TlBS3 (space group P21/c) was studied in DFT (r2SCAN), where its mean on site force constant (Tl) equals 17 N/m, its mean on site force constant (B) equals 257 N/m and its mean on site force constant (S) equals 182 N/m.